We ran PBE0-D3(BJ)/SMD//B3LYP-D4 on the breaking of the Si–H bond in Si(OH)2F-H by aqueous HF2⁻ (plus 3 explicit H2O, etchant conc. 1 M, proceeding associatively) (remark: this method missed its lab check) and found that its Gibbs free energy barrier at 25 °C (largest rise from the reactants or any preceding minimum) is 51.9 kJ mol⁻¹ and its log10 k (Eyring, per bond, k in s⁻¹, 25 °C, 1 M etchant) is 3.7.
When the aqueous cleavage of the Si-O bond of SiF2-O in the ring SiF2O(SiH2O)2 (a cluster model of strained SiO2) by water (3 further explicit waters, in pure water, an alternative to the lowest path found, associative path) is calculated with LC-ωPBE-D3(BJ)/SMD//B3LYP-D4 (remark: this method missed its lab check), the Gibbs free energy barrier at 25 °C (largest rise from the reactants or any preceding minimum) is 38.6 kJ mol⁻¹.
When the aqueous cleavage of the Si-O bond of Si(OH)2-O in the ring Si(OH)2O(SiH2O) (a cluster model of strained SiO2) by H3PO4 (3 further explicit waters, etchant at 1 mol/L, associative path) is calculated with ωB97M-V/SMD//B3LYP-D4 (remark: this method missed its lab check), the Gibbs free energy barrier at 25 °C (largest rise from the reactants or any preceding minimum) is 25.5 kJ mol⁻¹, the log10 k (Eyring, per bond, k in s⁻¹, 25 °C, 1 M etchant) is 8.3 and the per-bond log_10(k_TST/L mol⁻¹ s⁻¹) at 25 °C in the dilute limit is 8.6.
We ran ωB97M-V/C-PCM//B3LYP-D4 on Si-O bond breaking by H2O, with assistance from H3PO4, in the water-solvated Si(OSiH3)F2-OSiH3 cluster model of SiO2 (3 additional explicit H₂O, etchant at 1 mol L⁻¹, alternative pathway (associative) rather than the lowest found) (remark: this method missed its lab check) and found that its Gibbs free energy barrier at 25 °C (largest rise from the reactants or any preceding minimum) is 78.5 kJ mol⁻¹.
We ran LC-ωPBE-D3(BJ)/SMD//B3LYP-D4 on the aqueous cleavage of the Si-O bond of Si(OCH2CH3)3-OCH2CH3 by water (3 further explicit waters, in pure water, an alternative to the lowest path found, direct path with no adduct) (remark: this method missed its lab check) and found that its Gibbs free energy barrier at 25 °C (largest rise from the reactants or any preceding minimum) is 102.3 kJ mol⁻¹.
When the aqueous oxidation of the Si-Ge bond of SiH(GeH3)(SiH3)-GeH3 (a cluster model of SiGe) by peracetic acid (3 further explicit waters, etchant at 1 mol/L, one-step oxidation) is calculated with r²SCAN-D4/SMD//B3LYP-D4 (remark: this method missed its lab check; ωB97M-V's barriers for Ge and SiGe are far above those from measured etch rates), the Gibbs free energy barrier at 25 °C (largest rise from the reactants or any preceding minimum) is 79.3 kJ mol⁻¹ and the log10 k (Eyring, per bond, k in s⁻¹, 25 °C, 1 M etchant) is -1.1.
We ran r²SCAN-D4/SMD//B3LYP-D4 on H3PO4-induced Si–O bond scission in Si(CH3)2(OH)–OSi(OH)3 (low-k OSG cluster model) in water (extra explicit H2O: 3, etchant: 1 mol/L, pathway: direct, no adduct) (remark: this method missed its lab check) and found that its Gibbs free energy barrier at 25 °C (largest rise from the reactants or any preceding minimum) is 94.9 kJ mol⁻¹ and its log10 k (Eyring, per bond, k in s⁻¹, 25 °C, 1 M etchant) is -3.8.
We ran ωB97M-V/C-PCM//B3LYP-D4 on the aqueous cleavage of the Si-C bond of SiF-CH2 at a corner of the cage Si4(CH2)6, whose other corners bear H (a cluster model of SiC) by F⁻ (plus 3 explicit H2O, etchant conc. 1 M, proceeding associatively) (remark: this method missed its lab check) and found that its Gibbs free energy barrier at 25 °C (largest rise from the reactants or any preceding minimum) is 159.1 kJ mol⁻¹ and its log10 k (Eyring, per bond, k in s⁻¹, 25 °C, 1 M etchant) is -15.1.